HSE06 gives Fe₄Co in No. 164 a mean density of states in a window of roughly ±0.4 eV centred on EF of 0.866 states/eV per atom.
HSE06 predicts that a neutral Ti-site vacancy (V_Ti) (6-fold site) in Ti₄SnN₂O in No. 187 (supercell of 32 atoms) has a mean density of states in a window of roughly ±0.4 eV centred on EF of 0.408 states/eV per atom.
OFR2 predicts that a neutral Pd-site vacancy (V_Pd) (site 1 of 3) in Pd₅Cu₂Sb in No. 69 (supercell of 32 atoms) has a mean density of states in a window of roughly ±0.4 eV centred on EF of 0.560 states/eV per atom.
PET-OMat-S (machine-learned potential) predicts that a (0001)-oriented NbNi₃ surface in No. 194 (8.5 Å thick film) has a specific surface energy of 2.0 J/m^2.
HISS predicts that a thin film exposing the (100) face of Fr₂SnI₄ (ca. 12 Å thick, in the ordered crystal's own setting) has a calculated lowest direct bandgap of 2.040 eV.
PBEsol+DMFT gives the (10-10) surface of CsNiI3 in P63/mmc (6.8 Å film) (remark: not the ground state) a largest persistent d-electron local moment in the paramagnet of 1.890 μB and a largest equal-time local magnetic moment of any d shell of 1.922 μB.
PBEsol gives GaBiO₄ in No. 65 a GH of 71.91 GPa, a modulus of elasticity (Hill average) of 188.8 GPa, a Hill-averaged Poisson ratio of 0.313, a polycrystalline longitudinal elastic wave velocity vl of 5.748 km/s, an aggregate shear-wave velocity VS of 3.001 km/s and a θD from the mean sound velocity of 438.1 K.
vdW-DF3-opt1 gives a (001) film of Sc2N (about 7 Å thick) a work function of 3.0 eV.
PBEsol+SOC predicts that the (100) surface of UOSe in P4/nmm (3.8 Å film) (remark: doubtful) has a work function of 4.4 eV.
r2SCAN predicts that Pd substituting for Ir in RuIr2Si2 in P-3m1 (1 in 12) has a substitution energy of 0.0 eV.
r2SCAN predicts that a Zn substitutional on In (Zn_In) in In₂SnTe in No. 122 (1 of 16 replaced) has a unit cell dimension a of 6.609 angstrom, a c of 13.19 angstrom, a mean dopant–neighbour distance over the 4 closest atoms of 2.686 angstrom and a per-atom volume change ΔV/V0 of -2.105 %.
MACE-MPA-0 (machine-learned potential) gives a neutral Ca-on-Sn antisite defect (Ca_Sn) in Ca₃Al₄Sn₂ in No. 157 (54-site supercell, all Δμ = 0 relative to the elemental phases) a formation energy E_f of 2.1 eV.
PBEsol gives Sr₂AgGa in No. 38 a mean density of states in a window of roughly ±0.2 eV centred on EF of 0.787 states/eV per atom, an average Fermi velocity of 3.906 10⁵ m/s, a GH of 12.48 GPa, a modulus of elasticity (Hill average) of 32.98 GPa, a Hill-averaged Poisson ratio of 0.321 and a polycrystalline longitudinal elastic wave velocity vl of 3.127 km/s.
PBEsol gives Sr substituting for Ca in CaB2H8 in P42/m (1 in 4) a substitution energy of -0.2 eV.
r²SCAN-L gives a neutral Cu-on-Hf antisite defect (Cu_Hf) in HfCuAl₅ in No. 123 (supercell of 28 atoms) a mean density of states in a window of roughly ±0.4 eV centred on EF of 0.373 states/eV per atom.
HSE06 predicts that Sc2BiS in C2/m has a calculated VBM–CBM gap of 0.0 eV.
r2SCAN gives a neutral O-site vacancy (V_O) (next to 2 Ir and 1 Ru) in RuIrO₄ in No. 65 (24-site supercell, all Δμ = 0 relative to the elemental phases) a formation energy E_f of 3.8 eV.
PBEsol predicts that cubic spinel CdIn₂O₄ has a unit cell dimension a of 9.191 angstrom. In experiments on it, a = 9.167 Å (spinel).
MS-B86bl gives a S substitutional on N (S_N) in Ti₃Zn₃N in No. 227 (1 of 4 replaced) (remark: doubtful: it includes the strain energy of another functional's geometry) a substitution energy of 1.0 eV.
rev-vdW-DF2 gives a B substitutional on C (B_C) (site 1 of 4) in AgC₆F₅ in No. 63 (B doping level: 8.33%) (remark: doubtful: the moment doesn't fit the electron count, so bands are partly filled on this k-mesh) a calculated largest Eg near the Fermi energy of 2.131 eV and a calculated HOMO-LUMO energy gap ΔEHL of 0.000 eV.
optB88-vdW predicts that LaPd₄Se₂ in No. 136 has a mean density of states in a window of roughly ±0.4 eV centred on EF of 0.501 states/eV per atom.
HSE06 gives a neutral Cd self-interstitial (Cdᵢ) in MgCd₄S₅ in No. 119 (30-site supercell, all Δμ = 0 relative to the elemental phases) (remark: doubtful: it includes the strain energy of another functional's geometry) a formation energy E_f of 3.7 eV.
SevenNet-0 (machine-learned potential) gives SrCaY₄O₈ in No. 38 a GH of 38.87 GPa, a modulus of elasticity (Hill average) of 104.3 GPa, a max. Γ phonon freq. (computed cell) of 575.9 cm⁻¹, a ΔH_mix relative to SrY₂O₄ (Cmcm) and CaY₂O₄ (Cmcm) of 1.292 meV per atom, a Hill-averaged Poisson ratio of 0.342 and a polycrystalline longitudinal elastic wave velocity vl of 5.768 km/s.
LDA gives FeNiTe in P-3m1 a mean density of states in a window of roughly ±0.2 eV centred on EF of 0.742 states/eV per atom, a spin polarization around the Fermi energy of -13.07 %, a GH of 23.84 GPa, a modulus of elasticity (Hill average) of 63.71 GPa, a single-crystal elastic constant C11 of 174.2 GPa and a single-crystal elastic constant C12 of 114.8 GPa.